First-principles data

compound; space group; system; functional; result
ordered Sn0.5Ge0.5Bi2Te4; -; Pb on the Bi site (site 2 of 2) in a sheet, 1 in 8; optB88-vdW; WF 5.26 eV
AlAs4BGa2; Cm; neutral Cu at an interstitial site, 48-atom cell, from the pure elements; r2SCAN+D4; defect formation enthalpy ΔHf 1.98 eV
CoPdSb2; P-3m1; (10-10) slab, 17.1 Å film; DFT (PBEsol); surface energy γ 1.02 J m⁻²
Zr2TiS6; P-3m1; neutral Ti vacancy, 36-atom cell, from the pure elements; rVV10; defect formation enthalpy ΔHf 6.92 eV